Calculated properties

Q: What does HISS + transition-state theory with r2SCAN prefactors give for H interstitial in amorphous In-Ga-Zn-O (In:Ga:Zn = 2:3:1) (sample #8, 174 atoms) (remark: a learned potential made the glass; the activation energy is too high, to judge by measurements)?
A: The log10 of the diffusivity's Arrhenius prefactor in cm²/s (charge +1, 100 to 400 °C) is -1.0.

Q: What does r2SCAN + transition-state theory give for interstitial H in amorphous In-Ga-Zn oxide (In:Ga:Zn = 1:2:1) (171-atom sample no. 5) (remark: a learned potential made the glass; the activation energy is too high, to judge by measurements)?
A: The log10 of the diffusivity's Arrhenius prefactor in cm²/s (charge +1, 100 to 400 °C) is -1.7.

Q: What does HSE06 + transition-state theory with r2SCAN prefactors give for H_i in a-In-Ga-O (In:Ga = 1:2) (sample #6, 180 atoms) (remark: a learned potential made the glass; the activation energy is too high, to judge by measurements)?
A: The log10 of the diffusivity's Arrhenius prefactor in cm²/s (charge +1, 100 to 400 °C) is -1.9.